Calculated properties

With HSE06 hybrid DFT, we obtain for Al-site La complexed with Al-site Si in alpha-Al2O3 (charge 0, spin 1/2, about C1 symmetry, nucleus: La with 9 O at 2.09 to 2.97 Å, part of the defect, 2.94 Å from the atom with the most spin) (remark: this charge is never the stable one; the isotropic part lacks core polarization) a lanthanum-139 principal hyperfine constant closest to zero of 35.8 MHz, a middle eigenvalue of the ¹³⁹La hyperfine interaction tensor (ordered by absolute value) of 38.4 MHz and a lanthanum-139 principal hyperfine constant A_zz (largest in magnitude) of 49.6 MHz.